crystal & space group & case & functional & remark & result \\
\hline
bare (110)-oriented molybdenum surface & - & N atom (bonded to N, and to 3 Mo of the surface) of intact adsorbed N2O, coverage 0.89 per nm² & r2SCAN ΔSCF on r2SCAN+rVV10 geometries & at best metastable, as a reacted form is lower & core-level N 1s binding energy (from the Fermi level, calibrated to one measured line) 397.84 eV \\
CH$_{2}$CNH on Hf/N-terminated HfN(100) & - & - & rev-vdW-DF2 & - & zero-point energy change on adsorption 0.05 eV; net Bader charge on the adsorbate -1.24 e; work function change on adsorption (one adsorbate per 1.03 nm²) 0.46 eV; highest harmonic wavenumber of the adsorbate 3180 cm-1 \\
amorphous oxide of In and Ga in the atomic ratio 1:5 & - & In atom (bonded to 5 O; 2.85 Å from the defect) at interstitial H (charge -1; as a hydroxyl; nearest metals Ga at 2.6 Å, Ga at 2.6 Å, In at 2.8 Å, Ga at 3.1 Å and Ga at 3.1 Å) & HSE06 on r2SCAN geometries & such values missed their lab check, which had only other elements; a learned potential made the glass; metals trap two of the electrons, and in HSE06 such forms are almost never as stable as charge +1 & quadrupole coupling C_Q of ¹¹⁵In 145 MHz \\
the gas-phase dissociative electron attachment e⁻ + YBr2(NH2) → YBr(NH2)⁻ + Br & - & - & r2SCAN-D4//ωB97X-D3(BJ) & not checked against measurements & thermochemical threshold energy at 0 K 3.90 eV \\
amorphous mixed oxide of indium, gallium and zinc in the atomic proportions 1:3:2 & - & In atom (neighbours O at 2.13, 2.16, 2.17 and 2.37 Å; nearest metal Ga at 3.19 Å; 2.07 Å from the defect) with the most spin in its sphere at an O vacancy (charge +1; the missing O was bonded to 1 In and 2 Ga; nearest metals In at 2.1 Å, Ga at 2.1 Å, Ga at 2.8 Å, Ga at 3.2 Å and Ga at 3.3 Å) & DFT-r2SCAN & not checked against measurements; a learned potential made the glass; it may ionize in a larger cell; this method's Ga and In couplings were 30 to 70% too small in two measured radicals; the isotropic part lacks core polarization; this form is never the stable one in HSE06 & isotropic ¹¹⁵In hyperfine coupling 4822 MHz; principal ¹¹⁵In hyperfine value (smallest in size) 4773 MHz; principal ¹¹⁵In hyperfine value (middle in size) 4777 MHz; principal ¹¹⁵In hyperfine value (largest in size) 4915 MHz \\
InGaZnO$_{4}$ in the amorphous phase & - & Ga atom (bonded to 5 O; to 4 O without the defect; 3.17 Å from the defect) at an O vacancy (charge 0; the missing O was bonded to 2 Ga and 1 Zn; nearest metals Ga at 1.1 Å, Zn at 2.1 Å, Ga at 2.8 Å, Ga at 3.0 Å and Ga at 3.2 Å) & DFT-r2SCAN & not checked against measurements; a learned potential made the glass; with the core hole its sign may differ & initial-state Ga 1s binding-energy shift (relative to its element's mean in the defect-free film) 0.09 eV; initial-state Ga 1s binding-energy shift (relative to the same atom without the defect) 0.04 eV \\
amorphous HfO$_{2}$ with 6.7 OH groups/nm² & - & surface Hf atom (bonded to 6 O, and to N of the adsorbate; 1.4 Å below the adsorbate-free surface's top heavy atom) beside intact adsorbed Sn(NMe2)4, coverage 0.84 per nm² & r2SCAN+rVV10 & one small patch, and a learned potential made the glass; at best metastable, as a reacted form is lower; a bond of the surface opens & shortest bond length Hf-O 2.05 Å; longest bond length Hf-O 2.26 Å; bond length Hf-N (to the adsorbate) 2.39 Å \\
diamond-cubic Ge & Fd-3m & Br on Ge's site, charge +1, no free-carrier scattering, 1e20 defects/cm³ & PBEsol (partly with r2SCAN force constants) + T-matrix and Boltzmann transport & the same calculation in r2SCAN missed its lab check on dopants that give free carriers; rough, as its electronic state depends on the k-points; the host's gap nearly or wholly closes in this functional & reduction of the lattice thermal conductivity at 300 K 50 %; added thermal resistivity at 300 K 20 m K/kW \\